Calculated properties

| Compound | Symmetry | System | Method | Remark | Result |
|---|---|---|---|---|---|
| Nb grown pseudomorphically on Mo(110) | - | - | r2SCAN+rVV10 | - | ε = (a_∥ − a_0)/a_0, with a_0 from the film's own bcc (110) -4.6 % |
| gaseous AsH2(OiPr) | - | name: isopropoxyarsine | ωB97X-D3(BJ) | - | net atomic charge of arsenic in the Hirshfeld scheme 0.21 e; Hirshfeld charge on each terminal H atom bonded to the central As -0.03 e; Hirshfeld (stockholder) charge of the isopropoxy moiety -0.15 e |
| short-circuited Pt(111)/wurtzite Al0.67Sc0.33N(0001)/Pt(111) capacitor | - | 8 cation planes thick, ordered alloy with zigzag chains of the rarer cation, fcc Pt strained to fit the film, abrupt single-domain model, with 1/3 N added for each outermost cation at its top interface, polarized away from the top interface | LDA on r2SCAN+rVV10 geometries | not checked against measurements | E_z in the film (+z along the out-of-plane polarization) -0.7 MV/cm |
| cubic Y2O3 | - | N atom occupying an O lattice site, charge +3, spin 1, about C1 symmetry, nucleus: O with 4 Y at 2.28 to 2.31 Å, 2.88 Å from the atom with the most spin | HSE06 | this charge is never the stable one | local p-channel spin population (PAW-sphere projection) 0.027 electrons |
| one W adatom on free-standing monolayer 1H-MoS2 with a pore made by emptying the three S columns around one ring | - | - | RPBE on r2SCAN+rVV10 geometries | the same calculation in r2SCAN+rVV10 missed its lab check; may not be converged | transition-state energy relative to the isolated atom, for passage through the sheet -4.11 eV; energy at the top of the pass-through path measured from the adatom state on the pristine monolayer -2.80 eV |
| Re single atom on pristine 1T-phase HfSe2 monolayer, free-standing | - | - | RPBE on r2SCAN+rVV10 geometries | the same calculation in r2SCAN+rVV10 missed its lab check; may not be converged; a second code binds it more weakly | maximum binding energy over all sites, relative to the free atom (positive = bound) 3.25 eV; transition-state energy relative to the isolated atom, for passage through the sheet -2.12 eV |
| a-Al2O3 with a surface OH coverage of 7.2 per nm² | - | MoCl5 adsorbed on a full inhibitor layer of trichloro(propyl)silane (bound by Si(nPr)Cl3 + H* → SiC3H7Cl2* + HCl; 2.7 per nm²), less one molecule per cell,, 1.11 nm² supercell | transition-state theory on HSE06-D3(BJ)//r2SCAN+rVV10 | not checked against measurements; one patch of a glass that a learned potential made; the slab has a lower form; with estimated vibrations | Arrhenius activation energy for molecular desorption (400 °C) 1.54 eV; lg(k_des/s⁻¹), molecular desorption, T = 250 °C 3.5; lg(k_des/s⁻¹), molecular desorption, T = 400 °C 6.9; lg(k_des/s⁻¹), molecular desorption, T = 550 °C 8.9 |
| melt-quenched SiO2 thin film on Os2Al3-type Ru2Al3(110) | - | layer atom density 39 per nm², sample mean (N = 2), simulation cell area 155 Å² | r2SCAN + Boltzmann transport | this method missed its lab check on pure metals; a learned potential made the layer | diffusivity of surface scattering, 1 - p (0 if perfectly specular) 0.826; resistivity size-effect coefficient per surface, Δρ × t, thick-film limit, average over current directions 42.06 μΩ cm nm; (ρ_film − ρ_0)·t/2 for a thick film with two identical surfaces, j ∥ [1-10] 27.15 μΩ cm nm; (ρ_film − ρ_0)·t/2 for a thick film with two identical surfaces, j ∥ [001] 56.97 μΩ cm nm |
| tetragonal P42/nmc ZrO2 with Sc and Nb substituting 6.25% and 6.25% of the cations, respectively | - | unstressed, disorder represented by a single Zr28Sc2Nb2O64 quasirandom cell | r2SCAN+rVV10 | not checked against measurements | shortest cell edge in the pseudocubic setting 5.070 angstrom; intermediate axis length of the pseudocubic unit cell 5.075 angstrom; largest of the three pseudocubic cell lengths 5.200 angstrom |
| HCO(ads) on F-precovered Mo(110) with an F areal density of 7.1 × 10^14 cm⁻² | - | surface cell area 1.12 nm² | rev-vdW-DF2 | the layer rearranges into a higher form than its reference, and a lower one may exist | net Bader charge of the adsorbate -1.06 e; adsorption-induced work function change -0.16 eV; top harmonic vibrational frequency of the adsorbed species 2968 cm-1 |
| surface-bound W(CH3NCH2) on silicon-terminated tetragonal WSi2(112) | - | - | optB88-vdW//rev-vdW-DF2 | the same calculation in rev-vdW-DF2 missed its lab check | E_form using solid W and CH4, NH3 and H2 gases as references 1.77 eV |
| clean Si0.5Ge0.5(100)-p(2×2) surface with buckled dimers | - | recoil ejection of Si from the surface, Si sitting 0.88 Å below the top atom, 3-fold coordinated to substrate Ge, one run after a 6.391 eV kick straight out along the normal, lateral cell area 1.22 nm², 0 K | r2SCAN molecular dynamics | - | upward displacement of the Si atom at 85.05 fs 3.51 angstrom; upward displacement of the Si atom at 112.87 fs 4.02 angstrom; upward displacement of the Si atom at 148.64 fs 4.52 angstrom |
| bare TiN(100) surface | - | reaction Mo(C6H6)2 → C12H11Mo* + H* (by C-H scission, on the surface's metal atoms) at a full inhibitor layer of bis(dimethylamino)dimethylsilane (bound by SiMe2(NMe2)2 → SiC4H12N* + C2H6N*; 1.1 per nm²), less one molecule per cell,, 1.78 nm² supercell | rev-vdW-DF2//r2SCAN+rVV10 | not checked against measurements; its electronic state is in doubt | E_a from the adsorbed state 1.63 eV |
| pristine W(110) | - | tricarbonyl(cycloheptatriene)molybdenum adsorbed on a full inhibitor layer of (dimethylamino)trimethylsilane (bound by SiMe3(NMe2) → SiC5H14N* + ½ H2; 2.0 per nm²), less one molecule per cell,, 1.48 nm² supercell | r2SCAN+rVV10 | not checked against measurements; the adsorbed molecule has taken so much charge that it has all but reacted | adsorption energy of the intact molecule, negative when bound -5.90 eV |
| dissociative attachment process e + MoClBr4 → Br⁻ + MoClBr3 in the gas phase | - | - | B2GP-PLYP-D3(BJ)//ωB97X-D3(BJ) | not checked against measurements | 0 K thermochemical threshold energy -1.71 eV |
| amorphous Ta2O5 with 4.7 OH per nm² | - | reaction Ru(PhEt)(Et-chd) → RuC8H12* + C8H10* (Ru(PhEt)(Et-chd) = (1-ethyl-1,4-cyclohexadiene)(ethylbenzene)ruthenium), 1.27 nm² cell | r2SCAN+rVV10 | not checked against measurements; one patch of a glass that a learned potential made; the slab has a lower form | adsorbed-product state energy with respect to the isolated reactants (with annealing of the surface) -0.42 eV |
| a 5-layer stack of WS2 in AbA CaC BcB CbC BaB stacking | - | sites lettered from the bottom, anions in capitals | rev-vdW-DF2 with spin-orbit coupling | not checked against measurements | change in average atomic-site electrostatic potential from layer 1 to layer 2 (numbered from the bottom up) 68.5 mV; change in average atomic-site electrostatic potential from layer 2 to layer 3 (numbered from the bottom up) 60.1 mV; change in average atomic-site electrostatic potential from layer 3 to layer 4 (numbered from the bottom up) -0.1 mV; change in average atomic-site electrostatic potential from layer 4 to layer 5 (numbered from the bottom up) -67.7 mV |
| gas-phase ion-pair formation e⁻ + Rh(acac)(CO) → Rh(CO)⁺ + acac⁻ + e⁻ | - | acac: acetylacetonato | r2SCAN-D4//ωB97X-D3(BJ) | not checked against measurements | 0 K thermochemical threshold energy 8.92 eV |
| non-crystalline Al2O3 layer over a non-crystalline InGaZn4O7 underlayer | - | O atom (bonded to 2 Al at 1.80 to 1.88 Å and 1 Zn at 1.90 Å; 2.8 Å from the defect's centre; 0.1 Å into the amorphous InGaZn4O7 from the interface) at C on O's site with added H (charge +4; spin moment 1 μB; 1.6 Å into the amorphous InGaZn4O7 from the interface) in a stack | HSE06 ΔSCF | atoms' shifts narrowly missed their lab check; one small model of the interface; the mean of any spin-split line; includes a wider rearrangement of the stack; a lower structure may be missing | O 1s core-level shift with respect to the mean binding energy in the interior of a-InGaZn4O7 without the defect 0.89 eV |
| monoclinic ZrO2(-111) hydroxylated to 4.5 bridged OH groups/nm² | - | O atom (in CH3O3S; bonded to S; accepting an H bond from O) of reacted MeSO3H (split into CH3O3S (on Zr) and H (on O)), θ = 0.75 nm⁻² | HSE06 ΔSCF on r2SCAN+rVV10 geometries | its lab check passed, but had no case like this; other products may be lower | oxygen 1s ionisation energy referred to the adsorbate-free surface's vacuum level after calibration against a single measured line 537.01 eV; O 1s CLS relative to the substrate component 2.38 eV |
| a-InGaZnO (In:Ga:Zn = 3:1:1) | - | In atom (bonded to 6 O at 2.08 to 2.27 Å), quenched, defect-free, sample ID 1 | HSE06 on r2SCAN geometries | such values missed their lab check, which had only other elements; a learned potential made the glass | ¹¹⁵In NQCC (C_Q) 108 MHz |
| the gas-phase dissociative electron attachment e⁻ + Mg(thd)2 → Mg(thd)⁻ + thd | - | thd: 2,2,6,6-tetramethyl-3,5-heptanedionato | ωB97M-V//ωB97X-D3(BJ) | not checked against measurements | 0 K thermochemical threshold energy 4.87 eV |
| gas-phase ion-pair formation e⁻ + MePO3H2 → CH3PO2OH⁺ (rearranged) + H⁻ + e⁻ | - | parent molecule: methylphosphonic acid | B2GP-PLYP-D3(BJ)//ωB97X-D3(BJ) | not checked against measurements | 0 K thermochemical threshold energy 11.97 eV |
| low-density non-crystalline InGaZnO4 (mass density 5.24 g/cm³) | - | O atom (neighbours Zn at 1.93 Å (which has 3 O), Zn at 1.94 Å (4 O), Zn at 2.01 Å (4 O), In at 2.26 Å (6 O); 3.41 Å from the defect) at an O vacancy holding one H (charge -1; as H on metal; the missing O was bonded to 2 Ga and 1 Zn; nearest metals Ga at 1.8 Å, Ga at 1.9 Å, Zn at 2.4 Å, Zn at 3.1 Å and Zn at 3.3 Å) | HSE06 on r2SCAN geometries | such values missed their lab check; a learned potential made the glass; metals trap two of the electrons, and in HSE06 such forms are almost never as stable as charge +1 | ¹⁷O QCC (C_Q) 1.80 MHz; EFG asymmetry parameter η 0.63 |
| Si | - | substitutional Bi atom neighboring a substitutional C atom, charge 0, C3v symmetry, local vibrational mode: the only one, 2-fold degenerate | r²SCAN | - | change in harmonic wavenumber when the defect's carbon-12 atom is replaced by carbon-13 -21.6 cm-1 |
| amorphous indium gallium oxide with an atomic In:Ga ratio of 1:1 | - | In atom (bonded to 4 O; 3.64 Å from the defect) at an O vacancy holding one H (charge -1; as H on metal; the missing O was bonded to 3 In; nearest metals In at 1.6 Å, In at 2.1 Å, Ga at 3.1 Å, In at 3.5 Å and In at 3.6 Å) | LAK on r2SCAN geometries | such values missed their lab check, which had only other elements; a learned potential made the glass; it may ionize in a larger cell; metals trap two of the electrons, and in HSE06 such forms are almost never as stable as charge +1 | ¹¹⁵In NQCC (C_Q) -307 MHz |
| alpha-quartz SiO2 | - | Ir atom occupying a Si lattice site, charge -3, spin 1, about C1 symmetry, nucleus: Si with 4 O at 1.56 to 1.65 Å, 3.36 Å from the atom with the most spin | PBEsol on HSE06 geometries | the ground state is unsure | ∫(ρ↑ − ρ↓) dV over the atom's Voronoi cell 0.015 electrons |
| reaction AlH2(CH3CH(CH3)O)* → AlH(CH3CH(CH3)O)* + H* on Al-terminated γ-TiAl(110) | - | - | optB88-vdW//rev-vdW-DF2 | the same calculation in rev-vdW-DF2 missed its lab check; the saddle has no imaginary mode on a rigid slab | forward activation barrier from the adsorbed reactant 0.08 eV; TS energy vs. gas-phase reactant -2.31 eV |
| 2-atom rhodium nucleus on the surface of monolayer MoSe2 | - | unreacted on the surface | PBEsol | the same calculation in r2SCAN+rVV10 missed its lab check; rests on an intact structure that is metastable against reacting with the surface | energy of the heaped or upright form less the flat-lying form 1.62 eV |
| Cl_Cu at the (112)[1-10] symmetric tilt grain boundary in θ-CuAl2 | - | one segregated atom for every 0.83 nm² of boundary | PBEsol | not checked against measurements; the fracture surfaces are metastable | Rice-Wang change in work of separation per solute atom, solute at its most stable site on either fracture surface (negative if embrittling) -3.00 eV |
| short-circuited MoSi2/o-Hf0.5Zr0.5O2/MoSi2 heterostructure (polar Pca2_1 phase, Si-terminated electrodes, all layers (001)-oriented) | - | 8 cation planes thick, ordered alloy, tetragonal MoSi2 strained to fit the film, abrupt single-domain model, polarization counted from cubic fluorite, polarized from bottom to top, with one O vacancy in the outermost layer at the bottom interface, one per 53 Å², neutral cell, planes counted from the interface that the polarization points away from | r2SCAN+rVV10 | not checked against measurements | g(E_F) for cation layer 1 0.17 per eV per cation; g(E_F) for cation layer 2 0.0059 per eV per cation; g(E_F) for cation layer 3 0.00042 per eV per cation; g(E_F) for cation layer 4 3.9e-05 per eV per cation; g(E_F) for cation layer 5 3.5e-05 per eV per cation; g(E_F) for cation layer 6 0.00039 per eV per cation |
| MnP-type NiSi | Pnma | Ga on Ni's site | r²SCAN | not checked against measurements | relaxation volume ΔV_rel 7.6 Å^3; formation energy sensitivity to equibiaxial tensile strain in the (001) plane, ∂E_form/∂ε -155 meV/%; ∂E_form/∂ε for [100] uniaxial loading with free lateral relaxation, tensile strain positive -3 meV/% |